Calculated properties

Formula, Symmetry, System, Method, Remark, a_iso(⁷³Ge) [MHz], ⁷³Ge dipolar hyperfine constant T (A∥ = a_iso + 2T) [MHz]
zinc-blende Si0.5Ge0.5, "F-43m, cubic", "P_Ge-V_Si associate, an ordered alloy, charge -1, spin 1, about C3v symmetry, nucleus: Ge with 4 Si at 2.40 to 2.41 Å, 4.09 Å from the atom with the most spin, mean of 3 alike", PBEsol on HSE06 geometries, the ground state is unsure; the isotropic part lacks core polarization, -3.87, -0.71